Computed values

Task: estimate the r²SCAN+D3(BJ) result for InGa2P3 (space group I-4m2) (-3.6% uniaxial deformation along [100]).
Answer: lowest optical phonon frequency at Γ (imaginary shown as negative) 73.83 cm-1, average high-frequency dielectric constant 9.437 and static refractive index n(0) averaged over directions 3.072